DFT results

Within r2SCAN+rVV10, BiCuO2 (P21/m) is found to have a r.m.s. amplitude of vibration of oxygen parallel to the a axis at 298 K of 0.091 angstrom, a root-mean-square displacement of oxygen atoms along b at 298 K of 0.105 angstrom and an rms displacement of O along c at 298 K of 0.102 angstrom.
Co5Pt4 (I4/mmm) was studied in r2SCAN + SOC, where its orbital contribution to the Pt magnetic moment with spins oriented along the c axis equals 0.092 Bohr magnetons and its Pt orbital magnetic moment (spin quantization axis along a) equals 0.090 Bohr magnetons.
Within HSE06 + SOC, Ba6Hf5S16 (I4/mmm, #139) is found to have an intrinsic thermopower at 600 K of -771 μV/K.
Interstitial B in Sr3BN3 (P4/mmm) was studied in DD-RSH-CAM (remark: further charges may be stable), where its (+3/+2) thermodynamic transition level above the valence band edge equals 1.69 eV, its (+3/+2) thermodynamic transition level below the conduction band edge equals 0.11 eV, its (+2/+1) thermodynamic transition level above the valence band edge equals 1.75 eV, its (+2/+1) thermodynamic transition level below the conduction band edge equals 0.05 eV, its (+1/0) thermodynamic transition level above the valence band edge equals 1.78 eV and its (+1/0) thermodynamic transition level below the conduction band edge equals 0.01 eV.
Au2Ba8PdRh (P2/m, #10) was studied in r2SCAN meta-GGA, where its principal EFG component V_zz at the Au site equals 7.37 ×10²¹ V/m², its EFG asymmetry (Au) equals 0.44, its modulus of the gold nuclear quadrupole coupling e²Qq/h equals 97.4 MHz and its highest-frequency Au NQR line equals 50.3 MHz.
Fe2ScTi (P4/mmm, #123) was studied in r2SCAN + SOC, where its orbital contribution to the Ti magnetic moment with spins oriented along the c axis equals -0.019 Bohr magnetons, its orbital contribution to the Fe magnetic moment with spins oriented along the c axis equals 0.053 Bohr magnetons, its Ti orbital magnetic moment (spin quantization axis along a) equals -0.018 Bohr magnetons and its Fe orbital magnetic moment (spin quantization axis along a) equals 0.057 Bohr magnetons.
The 197Au Mössbauer spectrum of KCoAu3(CN)6 (P312) was studied in r2SCAN meta-GGA, where its quadrupole splitting (QS) at the Au site equals -9.09 mm/s, its principal EFG component V_zz at the Au site equals -85.6 ×10²¹ V/m² and its EFG asymmetry (Au) equals 0.07.
AlVZr (Imma, #74) was studied in r2SCAN + SOC, where its magnetic anisotropy constant K equals 0.20 MJ/m³ and its MCA energy equals 0.066 meV per magnetic atom.
Within r2SCAN meta-GGA, AuBaZn11 (C2/m, #12) is found to have a modulus of the gold nuclear quadrupole coupling e²Qq/h of 52.3 MHz and a highest-frequency Au NQR line of 26.2 MHz.
AuRhTi2 (I4/mmm, #139) was studied in r2SCAN meta-GGA, where its T_N equals 133 K and its highest magnon speed equals 12 km s⁻¹.
PbTe (lead monotelluride) (P6_3/mmc, #194) was studied in r2SCAN+rVV10 shifted to the HSE06 gap, where its absorption coefficient at 589 nm from direct transitions equals 34 per μm.
Within r2SCAN with HSE06 band edges, a Pd antisite on the Pt site in MgO6Pd2Pt (Cmmm, #65) (atomic chemical potentials pinned by the products of host decomposition) (remark: further charges may be stable; Its formation energy is below zero at every Fermi level, so either the crystal takes up this defect in bulk, or a competing phase that would limit it isn't listed) is found to have a formation energy with the Fermi level at midgap of -0.37 eV.
Within r2SCAN+rVV10, CoGe2(110) [Cmce] on top of CdGeAs2(100) [I-42d] (remark: this method failed a lab check: work of separation) is found to have an interface separation energy of 1.92 J/m^2.
Ir2Ni3Pt2 (C2/m, #12) was studied in r2SCAN meta-GGA, where its principal EFG component V_zz at the Ir site equals -2.40 ×10²¹ V/m², its EFG asymmetry (Ir) equals 0.42, its modulus of the iridium nuclear quadrupole coupling e²Qq/h equals 47.4 MHz, its highest-frequency Ir NQR line equals 24.4 MHz, its principal EFG component V_zz at the Pt site equals 2.48 ×10²¹ V/m² and its EFG asymmetry (Pt) equals 0.03.
AgAuBaSe4Sn (C2, #5) was studied in r2SCAN+rVV10, where its r.m.s. amplitude of vibration of selenium parallel to the a axis at 298 K equals 0.126 angstrom, its root-mean-square displacement of selenium atoms along b at 298 K equals 0.137 angstrom and its rms displacement of Se along c at 298 K equals 0.128 angstrom.
amorphous Sr0.9Si0.1O1.1 on 4H-SiC was studied in r2SCAN meta-GGA (remark: a learned potential made the glass), where its density of the dielectric equals 4.240 g cm⁻³ and its high-frequency dielectric constant of the insulator equals 3.188.